DFT results

- copper indium zirconium sulfide (CuInZrS3) (Cmcm): hybrid DFT (HSE06) calculated energy gap 1.14 eV
- InAs (P42/mnm), As on In's site: the study of a defect (r2SCAN, against HSE06's band edges) defect formation energy E_f (EF at midgap, most favorable chemical potentials) 1.11 eV
- NbTeI3 (P2/c), point defect H(i): the study of a defect (r2SCAN+rVV10, against HSE06's band edges) defect formation energy E_f (EF at midgap, most favorable chemical potentials) 1.51 eV, ΔE_form(H_i, q = +1) at the VBM 1.11 eV
- magnesium mercury telluride (MgHg2Te3) (P3m1): r2SCAN+rVV10 bulk modulus 41 GPa
- Ni-Sn compound Ni2Sn (P6_3/mmc): RPBE (remark: +2.40 eV on another face) energy of adsorption of O minus that of CO using the Hammer–Hansen–Nørskov revised PBE (RPBE) functional 2.17 eV
- LiAg3W2O8 (Pnnm): r2SCAN+U modulus of rigidity 22 GPa, tensile modulus 60 GPa
- chalcopyrite CuGaTe2 (I-42d): DD-r2SCANH with spin-orbit coupling calculated energy gap 0.99 eV; vs observed: band gap = 1.23 eV (chalcopyrite)
- aluminum oxide (Al9O14) (C2/m), point defect He(i): DFT (r2SCAN) He binding energy (one added atom) -0.45 eV, ΔV on adding one He atom 2.3 Å³, change in total magnetic moment of the cell on adding one He atom 0.00 μB
- sodium magnesium gallium telluride (NaMg2GaTe4) (C2/m): hybrid DFT (HSE06) calculated energy gap 2.06 eV
- Fe-Ni-Pt compound Fe4Ni3Pt2 (I4/mmm): DFT (r2SCAN) V/N 12.4 A^3/atom
- K3CuS2 (R-3c): hybrid DFT (HSE06) calculated energy gap 3.38 eV
- sodium uranium hafnium phosphide (NaU2Hf4P7) (P-6m2), (0001) facet: DFT (r2SCAN) work function 1.71 eV
- yttrium zirconium nitride (YZr2N3) (I4/mmm), (110) facet: DFT (r2SCAN) E_surf 1.34 J/m2
- lithium strontium nitride (LiSrN) (P4/mmm): r2SCAN+rVV10 E_f -0.48 eV atom⁻¹
- Lu2BeSiO6 (P2_1/c): DFT (r2SCAN) modulus of rigidity 100 GPa, tensile modulus 259 GPa
- lanthanum actinium nitride (LaAcN2) (Pmn2_1), (010) facet: band alignment in G0W0 (on r2SCAN's bands) ionisation energy of the most stable surface (G₀W₀) 3.01 eV, E_vac − E_CBM (G_0W_0) 1.47 eV